DFT results

When KAuTe2 [P4/mbm, #127] is calculated with PBEsol, the lowest optical phonon at the zone centre (negative if imaginary) is 16.75 cm⁻¹.
When MoNiB2 [Pnma, #62] is calculated with MACE-MPA-0 (machine-learned potential), the lowest optical phonon at the zone centre (negative if imaginary) is 104.3 cm⁻¹.
We ran PBEsol on LaPdGaAl [R3m, #160] and found that its lowest optical phonon at the zone centre (negative if imaginary) is 91.99 cm⁻¹.
When TiVO4 [C2/m, #12] is calculated with PET-OMat-S (machine-learned potential), the lowest optical phonon at the zone centre (negative if imaginary) is 113.8 cm⁻¹.
We ran PET-OMat-S (machine-learned potential) on Ta4Rh5 [I4/mmm, #139] and found that its lowest optical phonon at the zone centre (negative if imaginary) is 82.48 cm⁻¹.
When Ti5ZnGa2 [I4/mmm, #139] is calculated with PBEsol, the lowest optical phonon at the zone centre (negative if imaginary) is 133.8 cm⁻¹.
When PdAgSn2 [P-3m1, #164] is calculated with PBEsol, the lowest optical phonon at the zone centre (negative if imaginary) is 92.10 cm⁻¹.
We ran PBEsol on Zr2Ta2Rh [I4/mmm] and found that its lowest optical phonon at the zone centre (negative if imaginary) is 84.05 cm⁻¹.
When YInSe3 [P3m1] is calculated with rVV10, the lowest optical phonon at the zone centre (negative if imaginary) is 28.29 cm⁻¹.
We ran SevenNet-l3i5 (machine-learned potential) on Ca2Ge3O8 [C2/m, #12] and found that its lowest optical phonon at the zone centre (negative if imaginary) is 125.6 cm⁻¹.
When WPt4Cu3 [I4/mmm, #139] is calculated with EAM (force field), the lowest optical phonon at the zone centre (negative if imaginary) is 77.44 cm⁻¹.
We ran PET-OMat-S (machine-learned potential) on CaRu2C2 [I4/mmm, #139] and found that its lowest optical phonon at the zone centre (negative if imaginary) is 57.67 cm⁻¹.
We ran PBEsol on ScMn2Al5 [I4/mmm] and found that its lowest optical phonon at the zone centre (negative if imaginary) is 172.5 cm⁻¹.
We ran PET-OMat-S (machine-learned potential) on CuGeAsSe [R3m, #160] and found that its lowest optical phonon at the zone centre (negative if imaginary) is 53.06 cm⁻¹.
When Zr2W2C3 [R-3m] is calculated with PBEsol, the lowest optical phonon at the zone centre (negative if imaginary) is 80.03 cm⁻¹.
We ran PBEsol on VNbO4 [Pbcn, #60] and found that its lowest optical phonon at the zone centre (negative if imaginary) is 86.82 cm⁻¹.
We ran EAM (force field) on CoNi4Cu5 [C2/m, #12] and found that its lowest optical phonon at the zone centre (negative if imaginary) is 104.4 cm⁻¹.
When Y5P4S [I4/m, #87] is calculated with SevenNet-0 (machine-learned potential), the lowest optical phonon at the zone centre (negative if imaginary) is 104.6 cm⁻¹.
We ran PBEsol on Co3Ga4 [R-3m, #166] and found that its lowest optical phonon at the zone centre (negative if imaginary) is 104.6 cm⁻¹.
We ran PBEsol on VPd2Au2 [I4/mmm, #139] and found that its lowest optical phonon at the zone centre (negative if imaginary) is 59.35 cm⁻¹.
We ran EAM (force field) on CoNi3Cu2 [Pmn21] and found that its lowest optical phonon at the zone centre (negative if imaginary) is 61.77 cm⁻¹.
We ran MACE-MPA-0 (machine-learned potential) on BaPdAg2Ga4 [R-3m] and found that its lowest optical phonon at the zone centre (negative if imaginary) is 42.77 cm⁻¹.
When Mg8AuAl2 [Immm, #71] is calculated with MACE-MPA-0 (machine-learned potential), the lowest optical phonon at the zone centre (negative if imaginary) is 36.22 cm⁻¹.
We ran rVV10 on WMoTe4 [Cmm2, #35] and found that its lowest optical phonon at the zone centre (negative if imaginary) is 68.82 cm⁻¹.